DFT results

Compound, Space group, System, Theory, Remark, Result
C₂ClNO, P1̄, -, r²SCAN+D3(BJ), -, atomic volume 16.9 Å³ per atom
MgAg₂F₁₂, P4̄m2, -, SevenNet-l3i5+D3(BJ) (machine-learned potential), doubtful: it relaxed to a cell whose proportions differ from the given one's by over 8%, G_VRH 4.12 GPa; VRH-averaged elastic modulus E 11.25 GPa; elastic tensor component C11 36.55 GPa; elastic tensor component C12 16.96 GPa; elastic tensor component C13 5.54 GPa; elastic tensor component C33 14.24 GPa
Ti4CoO8, C2/m, -, PBEsol+DMFT, -, maximum long-time d-shell magnetic moment in the paramagnetic phase 2.853 Bohr magnetons; max. instantaneous d moment 2.897 Bohr magnetons
CrPd₂Cu, Fmmm, -, MACE-MPA-0 (machine-learned potential), -, heat of formation -0.06 eV per atom
CaPt₃Si₂, P6/mmm, -, DFT-LDA, -, DOS near EF (about ±0.2 eV) 0.509 states/eV per atom
ζ-CoZn₁₃, -, -, HSEsol, -, theoretical VBM–CBM gap 0.00 eV
Rb₃RhO₄, I4/mmm, with the lattice vectors of Cs₃RhO₄, r²SCAN, -, magnetic moment 0.25 Bohr magnetons per atom
GaSCl, P3m1, -, N12, -, theoretical lowest direct band-gap energy E_dir 2.704 eV